Computed values

Boltzmann equation in PET-MAD, on a structure that the potential relaxed and DFT didn't run on trigonal magnesium beryllium tantalum oxide (MgBe2Ta6O11) (P-3m1, no. 164), temperature: 300 finished: lattice thermal conductivity in its worst direction at 300 K by the Boltzmann equation in a learned potential = 10.03 W/(m K), ratio of the best direction's lattice thermal conductivity to the worst's at 300 K by the Boltzmann equation in a learned potential = 1.04, mean lattice thermal conductivity with one isotope of each element at 300 K by the Boltzmann equation in a learned potential = 10.29 W/(m K), mean width of the phonons, as a share of their frequency, at 300 K by the Boltzmann equation in a learned potential = 1.02 %, share of the lattice thermal conductivity that is tunnelling between modes at 300 K by the Boltzmann equation in a learned potential = 1.82 %, share of the heat-carrying phonons' scattering that is by four-phonon collisions at 300 K by the Boltzmann equation in a learned potential = 2.8 %